Simulation summary

According to rev-vdW-DF2 on r²SCAN+rVV10 geometries, the reaction Ge-Ge + HCl → Ge-Cl + H-Ge of one molecule with one Ge-Ge bond in amorphous GeSe network (at one 2.47 Å bond picked as typical, with the attacked Ge bonded to 2 Se and 2 Ge, and the leaving Ge to 2 Se and 2 Ge at angles of 91°, 102° and 151° to the bond) (remark: not checked against measurements; a learned potential made the glass) has a ΔE(free molecule + empty glass → pre-reaction complex) of -0.39 eV.
According to r²SCAN+rVV10, the reaction Si-O + HF → Si-F + H-O of one molecule with one Si-O bond in amorphous La2Si2O7 network (at one 1.66 Å bond picked as typical, with the attacked Si bonded to 4 O, and the leaving O to 2 Si at an angle of 118° to the bond) (remark: not checked against measurements; a learned potential made the glass; other bonds change too; the search is unsure in glasses with a metal) has a ΔE(free molecule + empty glass → pre-reaction complex) of 0.01 eV.
According to rev-vdW-DF2 on r²SCAN+rVV10 geometries, the reaction Si-O + H2S → Si-SH + H-O of one molecule with one Si-O bond in B- and P-doped silica glass with B:P:Si = 3:2:14 (simulated as Si28B6P4O75) (at one 1.62 Å bond picked as typical, with the attacked Si bonded to 4 O, and the leaving O to 2 Si at an angle of 143° to the bond) (remark: not checked against measurements; the glass is a bond-switching model) has a ΔE(free molecule + empty glass → pre-reaction complex) of 0.48 eV.
According to r²SCAN on r²SCAN+rVV10 geometries, the reaction Si-Si + NH3 → Si-NH2 + H-Si of one molecule with one Si-Si bond in silicon-rich hydrogenated amorphous silicon nitride (SiN:H) with 13% H (modelled as Si52N56H16) (at one 2.34 Å bond picked as typical, with the attacked Si bonded to 3 N and 1 Si, and the leaving Si to 2 N and 2 Si at angles of 98°, 118° and 121° to the bond) (remark: not checked against measurements; the glass is a bond-switching model; other bonds change too) has a ΔE(free molecule + empty glass → pre-reaction complex) of 1.32 eV.
At the r²SCAN+rVV10 level, the reaction Hf-O + H2 → Hf-H + H-O of one molecule with one Hf-O bond in amorphous Hf2Si2O5N2 network (at one 2.11 Å bond picked for a low product, with the attacked Hf bonded to 4 O and 2 N, and the leaving O to 3 Hf at angles of 91° and 122° to the bond) (remark: not checked against measurements; a learned potential made the glass; the search is unsure in glasses with a metal) shows a ΔE(free molecule + empty glass → pre-reaction complex) of 0.83 eV.
At the PBE0-D3(BJ) on r²SCAN+rVV10 geometries level, the reaction Ca-O + HF → Ca-F + H-O of one molecule with one Ca-O bond in amorphous CaMgSi2O6 (at one 2.43 Å bond picked as typical, with the attacked Ca bonded to 7 O, and the leaving O to 1 Si and 3 Ca at angles of 105°, 110° and 117° to the bond) (remark: not checked against measurements; a learned potential made the glass; other bonds change too; the search is unsure in glasses with a metal) shows a ΔE(free molecule + empty glass → pre-reaction complex) of -0.58 eV.
At the r²SCAN+rVV10 level, the reaction Si-N + H2 → Si-H + H-N of one molecule with one Si-N bond in amorphous Si4O5N2 network (at one 1.74 Å bond picked as typical, with the attacked Si bonded to 2 O and 2 N, and the leaving N to 3 Si at angles of 115° and 126° to the bond) (remark: not checked against measurements; a learned potential made the glass) shows a ΔE(free molecule + empty glass → pre-reaction complex) of 0.01 eV.
At the rev-vdW-DF2 on r²SCAN+rVV10 geometries level, the reaction Al-O + HF → Al-F + H-O of one molecule with one Al-O bond in amorphous MgAl2O4 (at one 1.76 Å bond picked for a low transition state, with the attacked Al bonded to 4 O, and the leaving O to 2 Al and 1 Mg at angles of 109° and 151° to the bond) (remark: not checked against measurements; a learned potential made the glass; other bonds change too; the search is unsure in glasses with a metal) shows a ΔE(free molecule + empty glass → pre-reaction complex) of -0.48 eV.
According to r²SCAN on r²SCAN+rVV10 geometries, the reaction Si-CH3 + CH3OH → Si-OCH3 + CH4 of one molecule with one Si-CH3 bond in methyl-terminated OSG (SiCOH) with Me/Si = 1.0 (Si22C22O33H66 cell) (at one 1.86 Å bond picked as typical, with the attacked Si bonded to 2 O and 2 C, and the leaving C to 3 H and 1 Si at angles of 110°, 111° and 112° to the bond) (remark: not checked against measurements; the glass is a bond-switching model) has a ΔE(free molecule + empty glass → pre-reaction complex) of 0.03 eV.
According to r²SCAN on r²SCAN+rVV10 geometries, the reaction Si-C + HBr → Si-Br + H-C of one molecule with one Si-C bond in hydrogen-free silicon oxycarbide glass with 9 atomic percent carbon (simulated as Si42C10O64) (at one 1.88 Å bond picked for a low transition state, with the attacked Si bonded to 2 O and 2 C, and the leaving C to 4 Si at angles of 87°, 109° and 139° to the bond) (remark: not checked against measurements; the glass is a bond-switching model) has a ΔE(free molecule + empty glass → pre-reaction complex) of -0.17 eV.
According to rev-vdW-DF2 on r²SCAN+rVV10 geometries, the reaction Si-CH3 + H2S → Si-SH + CH4 of one molecule with one Si-CH3 bond in hydrogenated amorphous silicon carbide (SiC:H) with 42% H (modelled as Si40C44H60) (at one 1.88 Å bond picked as typical, with the attacked Si bonded to 4 C, and the leaving C to 3 H and 1 Si at angles of 106°, 108° and 120° to the bond) (remark: not checked against measurements; the glass is a bond-switching model) has a ΔE(free molecule + empty glass → pre-reaction complex) of 0.51 eV.
At the r²SCAN on r²SCAN+rVV10 geometries level, the reaction Si-O + NH3 → Si-NH2 + H-O of one molecule with one Si-O bond in a-SiO2 with a low mass density (at one 1.63 Å bond picked as typical, with the attacked Si bonded to 4 O, and the leaving O to 2 Si at an angle of 136° to the bond) (remark: not checked against measurements; the glass is a bond-switching model) shows a ΔE(free molecule + empty glass → pre-reaction complex) of 0.17 eV.
According to PBE0-D3(BJ) on r²SCAN+rVV10 geometries, the reaction Si-C + CH3OH → Si-OCH3 + H-C of one molecule with one Si-C bond in SiOCN glass (H atomic fraction 11%, model stoichiometry Si40O40N18C10H14) (at one 1.86 Å bond picked as typical, with the attacked Si bonded to 2 O, 1 N and 1 C, and the leaving C to 2 H and 2 Si at angles of 109°, 110° and 112° to the bond) (remark: not checked against measurements; the glass is a bond-switching model) has a ΔE(free molecule + empty glass → pre-reaction complex) of -0.80 eV.
According to rev-vdW-DF2 on r²SCAN+rVV10 geometries, the reaction Nb-O + NH3 → Nb-NH2 + H-O of one molecule with one Nb-O bond in amorphous Nb2O5 network (at one 3.39 Å bond picked for a low transition state, with the attacked Nb bonded to 5 O, and the leaving O to 2 Nb at angles of 113° and 134° to the bond) (remark: not checked against measurements; a learned potential made the glass; other bonds change too; the search is unsure in glasses with a metal; counted from a lower form of the glass) has a ΔE(free molecule + empty glass → pre-reaction complex) of -0.94 eV.
At the PBE0-D3(BJ) on r²SCAN+rVV10 geometries level, the reaction B-N + CH3OH → B-OCH3 + H-N of one molecule with one B-N bond in amorphous SiBCN with 8% H (modelled as Si28B24N54C8H10) (at one 1.45 Å bond picked for a low transition state, with the attacked B bonded to 3 N, and the leaving N to 1 H and 2 B at angles of 104° and 118° to the bond) (remark: not checked against measurements; the glass is a bond-switching model; this glass's gap and easiest reactions may be those of defects) shows a ΔE(free molecule + empty glass → pre-reaction complex) of -0.78 eV.
According to r²SCAN+rVV10, the reaction Si-C + H2S → Si-SH + H-C of one molecule with one Si-C bond in hybrid organosilica glass (SiCOH) with CH2 substituted for one in four bridging oxygens (simulation cell Si32C16O48H32) (at one 1.84 Å bond picked as typical, with the attacked Si bonded to 3 O and 1 C, and the leaving C to 2 H and 2 Si at angles of 110°, 110° and 110° to the bond) (remark: not checked against measurements; the glass is a bond-switching model) has a ΔE(free molecule + empty glass → pre-reaction complex) of -0.48 eV.
At the rev-vdW-DF2 on r²SCAN+rVV10 geometries level, the reaction Si-H + HBr → Si-Br + H2 of one molecule with one Si-H bond in hydrogenated amorphous silicon carbonitride (SiCN:H) with 21% H (modelled as Si46N32C26H28) (at one 1.5 Å bond picked as typical, with the attacked Si bonded to H at 1.50, C at 1.82, C at 1.84 and C at 1.88 Å, and the leaving H to 1 Si) (remark: not checked against measurements; the glass is a bond-switching model; other bonds change too; this glass's gap and easiest reactions may be those of defects) shows a ΔE(free molecule + empty glass → pre-reaction complex) of 0.92 eV.
According to rev-vdW-DF2 on r²SCAN+rVV10 geometries, the reaction Si-Si + NH3 → Si-NH2 + H-Si of one molecule with one Si-Si bond in a-SiOₓ (x = 1.75, Si40O70 model) (at one 2.37 Å bond picked for a low transition state, with the attacked Si bonded to 3 O and 1 Si, and the leaving Si to 3 O and 1 Si at angles of 107°, 110° and 112° to the bond) (remark: not checked against measurements; the glass is a bond-switching model) has a ΔE(free molecule + empty glass → pre-reaction complex) of -0.61 eV.
At the r²SCAN on r²SCAN+rVV10 geometries level, the reaction Si-O + NH3 → Si-NH2 + H-O of one molecule with one Si-O bond in amorphous ZrSiO4 network (at one 1.64 Å bond picked for a low transition state, with the attacked Si bonded to 4 O, and the leaving O to 1 Si and 2 Zr at angles of 100° and 137° to the bond) (remark: not checked against measurements; a learned potential made the glass; other bonds change too; the search is unsure in glasses with a metal) shows a ΔE(free molecule + empty glass → pre-reaction complex) of -0.73 eV.
According to r²SCAN on r²SCAN+rVV10 geometries, the reaction Si-O + H2 → Si-H + H-O of one molecule with one Si-O bond in amorphous MgSiO3 network (at one 1.62 Å bond picked for a low product, with the attacked Si bonded to 4 O, and the leaving O to 1 Si and 2 Mg at angles of 91° and 170° to the bond) (remark: not checked against measurements; a learned potential made the glass; other bonds change too; the search is unsure in glasses with a metal) has a ΔE(free molecule + empty glass → pre-reaction complex) of 0.68 eV.
According to r²SCAN+rVV10, the reaction Ge-Se + H2S → Ge-SH + H-Se of one molecule with one Ge-Se bond in amorphous GeSe2 (at one 2.4 Å bond picked for a low transition state, with the attacked Ge bonded to 4 Se, and the leaving Se to 2 Ge at an angle of 81° to the bond) (remark: not checked against measurements; a learned potential made the glass) has a ΔE(free molecule + empty glass → pre-reaction complex) of -0.43 eV.
At the PBE0-D3(BJ) on r²SCAN+rVV10 geometries level, the reaction Si-OH + H2S → Si-SH + H2O of one molecule with one Si-OH bond in amorphous SiO2 with one OH group to six Si (modelled as Si36O75H6) (at one 1.61 Å bond picked for a low transition state, with the attacked Si bonded to 4 O, and the leaving O to 1 H and 1 Si at an angle of 119° to the bond) (remark: not checked against measurements; the glass is a bond-switching model) shows a ΔE(free molecule + empty glass → pre-reaction complex) of -0.49 eV.